Simulation summary

Q: What does ωB97M-V//ωB97X-D3(BJ) give for gaseous NbCl4(NHMe2) (name: tetrachloro(dimethylamine)niobium) (remark: not checked against measurements)?
A: The adiabatic ionization energy is 7.41 eV.

Q: What does ωB97M-V//ωB97X-D3(BJ) give for gaseous AsMe(OSiMe3) (name: methyl(trimethylsiloxo)arsenic) (remark: not checked against measurements)?
A: The adiabatic ionization energy is 7.06 eV.

Q: What does ωB97M-V//ωB97X-D3(BJ) give for gaseous SeCl(NiPr2) (name: chloro(diisopropylamido)selenium) (remark: not checked against measurements; the ion is at best metastable)?
A: The adiabatic ionization energy is 7.83 eV.

Q: What does r2SCAN-D4//ωB97X-D3(BJ) give for gaseous TeH(NiPr2) (name: (diisopropylamido)hydridotellurium) (remark: not checked against measurements; the ion is at best metastable)?
A: The adiabatic ionization energy is 6.85 eV.

Task: estimate the r2SCAN-D4//ωB97X-D3(BJ) result for gaseous CoCp(PF3) (name: (cyclopentadienyl)(trifluorophosphine)cobalt) (remark: not checked against measurements; a ground state's spin is unsure).
Answer: adiabatic ionization energy 7.40 eV

Q: What does r2SCAN-D4//ωB97X-D3(BJ) give for gaseous MoCl5(hmds) (name: (bis(trimethylsilyl)amido)pentachloromolybdenum) (remark: not checked against measurements; the ion is at best metastable)?
A: The adiabatic ionization energy (the cation is rearranged) is 8.03 eV.